With SevenNet-l3i5+D3(BJ) (machine-learned potential), we obtain for ordered Bi$_2$Sn$_{0.5}$Ge$_{1.5}$O$_7$ (space group R$\bar{3}$m) (remark: doubtful: the cell and its end members may not have kept one structure) an enthalpy of mixing ΔH$_{mix}$ from the Fd$\bar{3}$m end members Bi$_2$Sn$_2$O$_7$ and Bi$_2$Ge$_2$O$_7$ of 1.583 meV/atom.